Simulation summary

Measurements on CuI (F-43m) find an ionisation energy of 6 eV (photoemission threshold). A sheet of β-CuI [P-3m1, no. 164] (3 layers) was studied in r²SCAN+D3(BJ), where its IP equals 4.90 eV. the Na2ThAs2(10-11) surface [P-3m1, no. 164] (6.9 Å film) was studied in DFT (PBEsol), where its IP equals 3.02 eV.